DFT results

## inverse Heusler Fe2CoSi (F-43m), (110) surface
RPBE results
RPBE E_ads(N2, molecular): -0.37 eV

## La4P3Se(010) (Cmmm)
RPBE results
RPBE E_ads(N2, molecular): -0.08 eV